When Cl diffusion along the Σ9 (221)[1-10] symmetric tilt grain boundary in bcc Mo is calculated with RPBE (remark: the same calculation in r2SCAN missed its lab check), the diffusion barrier of the Cl_MoV_Mo pair along [1-10] is 1.70 eV, the diffusion barrier of the Cl_MoV_Mo pair along [11-4] is 2.29 eV, the diffusion barrier of the Cl interstitial or interstitialcy along [1-10] is 1.90 eV and the diffusion barrier of the Cl interstitial or interstitialcy along [11-4] is 2.09 eV. We ran r2SCAN+rVV10 on a surface N atom (bonded to 3 Ga, and to Al of the adsorbate; level with the adsorbate-free surface's top heavy atom; one of 2 alike) beside reacted AlCl3 (split into AlCl2 (on Ga and N) and Cl (on Ga)) on clean (10-10)-oriented GaN surface (at a coverage of 1.01/nm²) (remark: other products may be lower) and found that its smallest bonded N–Ga distance is 1.92 angstrom, its largest bonded N–Ga distance is 1.94 angstrom and its length of the N-Al bond to the adsorbed species is 1.90 angstrom.